DFT results

compound  case  method  remark  result
gaseous MoCl4(NMe3)  name: tetrachloro(trimethylamine)molybdenum  ωB97M-V//ωB97X-D3(BJ)  not checked against measurements  AIE 8.34 eV
gaseous Al(iPr)  name: isopropylaluminium  r²SCAN-D4//ωB97X-D3(BJ)  -  AIE 6.99 eV
gaseous AsBr3  name: arsenic tribromide  PBE0-D3(BJ)//ωB97X-D3(BJ)  not checked against measurements  AIE 9.63 eV; vertical electron affinity 0.74 eV; EA_ad 2.04 eV; VDE of the anion 3.81 eV
gaseous MnO  name: manganese monoxide  B2GP-PLYP-D3(BJ)//ωB97X-D3(BJ)  not checked against measurements  AIE 8.33 eV